## Sc3RhPd2Sn3 (space group P-62m)
r²SCAN results
mean Bader basin volume (Sc): 11.4 Å³
mean Bader basin volume (Rh): 20.5 Å³
mean Bader basin volume (Pd): 24.4 Å³
mean Bader basin volume (Sn): 22.8 Å³